We ran r2SCAN on an N vacancy with added O near the interface of Si3N4 on the polar faces of GaN (1.4 Å into the GaN from interface 1, the Ga face, (0001), of GaN against Si3N4) (remark: one site in one model; not checked against measurements) and found that its binding energy (positive if bound) relative to a free O atom (charge +1 before and after) is 8.12 eV, its binding energy (positive if bound) relative to a free O atom (Fermi level at the VBM of GaN) is 8.12 eV, its binding energy (positive if bound) relative to a free O atom (Fermi level at mid-gap of GaN) is 8.12 eV and its binding energy (positive if bound) relative to a free O atom (Fermi level at the CBM of GaN) is 8.12 eV.